Calculations on Ge₂SbBiTe₅ in P3m1, No. 156 with rev-vdW-DF2 yield an enthalpy of formation of -0.14 eV per atom. With DFT-PBEsol, we obtain for ScPdZn in Cmcm, No. 63 an enthalpy of formation of -0.72 eV per atom. With DFT-PBE, we obtain for TiV₃O₈ in Cmmm, No. 65 an enthalpy of formation of -2.51 eV per atom. With rSCAN, we obtain for GaAl₆PAs₆ in Cm, No. 8 (remark: doubtful: it includes the strain energy of another functional's geometry) an enthalpy of formation of -0.64 eV per atom. With PET-OMat-S (machine-learned potential), we obtain for CeCuZn in Imm2, No. 44 an enthalpy of formation of -0.23 eV per atom. With DFT (LDA), we obtain for ScTaFe₃Pt₃ in P4̄m2, No. 115 (remark: doubtful: it includes the strain energy of another functional's geometry) an enthalpy of formation of -0.53 eV per atom. With DFT-PBE, we obtain for MgHo2Fe2 in P4/mbm an enthalpy of formation of -0.01 eV per atom. Calculations on CSi₂O₆ in C222, No. 21 with DFT-PBE yield an enthalpy of formation of -2.08 eV per atom. With PBE+D3(BJ), we obtain for NaGaSe2 in P-6m2 an enthalpy of formation of -0.25 eV per atom. With DFT-r2SCAN, we obtain for TiNbC₂ in P6₃mc, No. 186 (remark: doubtful: it includes the strain energy of another functional's geometry) an enthalpy of formation of -0.38 eV per atom. With DFT-PBE, we obtain for FeB in Pnma, No. 62 (remark: doubtful: it includes the strain energy of another functional's geometry) an enthalpy of formation of -0.37 eV per atom. In experiments on FeB (Pnma), the formation enthalpy is -17 kcal/mol (298 K). With PET-OMat-S (machine-learned potential), we obtain for Cd₂Hg₂ZnS₅ in Imm2, No. 44 an enthalpy of formation of -0.46 eV per atom. Calculations on Mn6InGeC2 in P4/mmm with DFT-PBE yield an enthalpy of formation of -0.08 eV per atom. Calculations on LaScAl₂O₆ in R32, No. 155 with MACE-MPA-0 (machine-learned potential) yield an enthalpy of formation of -3.35 eV per atom. Calculations on LiBeSb in P6₃mc, No. 186 with DFT-PBEsol yield an enthalpy of formation of -0.27 eV per atom. With revTPSS, we obtain for InB₃P₄ in P4̄3m, No. 215 an enthalpy of formation of 0.11 eV per atom. With DFT-PBEsol, we obtain for K₂NiF₄ in I4/mmm, No. 139 an enthalpy of formation of -2.34 eV per atom. Calculations on In₂Ga₂As₃Sb in P3m1, No. 156 with DFT-PBE yield an enthalpy of formation of -0.19 eV per atom. With DFT-PBEsol, we obtain for ScTaO₄ in P4̄m2, No. 115 an enthalpy of formation of -3.17 eV per atom. With DFT-r2SCAN, we obtain for ordered Hf₀.₂₅Zr₀.₇₅Se₂ in P4̄3m, No. 215 (remark: doubtful: it includes the strain energy of another functional's geometry) an enthalpy of formation of -1.27 eV per atom. With DFT-PBEsol, we obtain for MnNiTe₂ in R3̄m, No. 166 an enthalpy of formation of 0.02 eV per atom. With DFT-PBE, we obtain for ordered Ta₃Sn₀.₅Ge₀.₅ in Pm3̄, No. 200 an enthalpy of formation of -0.02 eV per atom. With r2SCAN+rVV10+SOC, we obtain for Ti2Zr3N5 in R-3m (remark: doubtful: it includes the strain energy of another functional's geometry) an enthalpy of formation of -1.98 eV per atom. Calculations on InSn in C222 with DFT-PBE (remark: doubtful: it includes the strain energy of another functional's geometry) yield an enthalpy of formation of 0.07 eV per atom.